Simulation summary

- CaLa₃Co₈P₈ (P4/mmm): DFT (r2SCAN) E_form -0.97 eV per atom
- Ba₆PdPt₂Au (R3): DFT (r2SCAN) E_form -0.66 eV per atom
- C₁₆H₁₀F₄I₂N₆O₂ (P1̄): r2SCAN+rVV10 E_form -0.27 eV per atom
- Sc₃HfCu₄ (R3̄m): DFT (r2SCAN) E_form -0.22 eV per atom